Simulation summary

Pd9Cu2Bi [P4/mmm], neutral Pd vacancy (site 3 of 4), 24-atom cell, from the pure elements | r²SCAN | energy of formation: 1.15 eV
orthorhombic Cd3Hg3Zn2Se8 [Cmm2], V_{Hg}× (site 1 of 2), 32-atom cell, chemical potentials of the pure elements | HSE (remark: doubtful: it includes the strain energy of another functional's geometry) | energy of formation: 3.22 eV